Computed values

## ordered W0.5Mo0.5STe [Cm], nanosheet, 2 layers
PET-OMAD-S+D3(BJ) (machine-learned potential) results
cleavage energy Ecl: 1.13 J/m2

## Ca12N4As3P [Pm]
DFT (PBEsol) results
computed electronic band gap: 0.89 eV

## Ni3RuSi8 [Pm-3m]
PET-OMat-S (machine-learned potential) results
bulk modulus B0: 156 GPa

## NiCdSb4 [P21/c]
PET-OMat-S (machine-learned potential) results
bulk modulus B0: 64 GPa

## RuCo5 [C2/m]
DFT (PBEsol) results
ΔEf: 0.12 eV/atom

## ordered Hf0.5Zr0.25Ti0.25S2 [C2/m], nanosheet, 2 layers
DFT-LDA results
electron effective mass m*: 0.47 m0

## Cs2PdBr4 [P4/mmm], substitutional Se impurity at the Br site (SeBr), 1 in 16
SCAN results
remark: doubtful
computed largest Eg near the Fermi energy: 0.544 eV

## In2Ga4P3Sb3 [Pmm2], neutral interstitial O (O_i), 24-atom cell, from the pure elements
DFT (r2SCAN) results
E_form: -1.80 eV

## NbMoS2Se2 [P-6m2], neutral Mo-on-Nb antisite, 24-atom cell, from the pure elements
optB88-vdW results
remark: doubtful: it includes the strain energy of another functional's geometry
E_form: 0.59 eV

## CdCl2-type CoCl2, nanosheet, 1 layer
rVV10 results
magnetization M: 1.00 μ_B/atom

## MoSTe [R3m], nanosheet, 1 layer
DFT-LDA results
remark: doubtful
electron affinity (EA): 4.95 eV

## SnSi2C3 [Imm2]
DFT-LDA results
volume per atom: 13.7 Å3/atom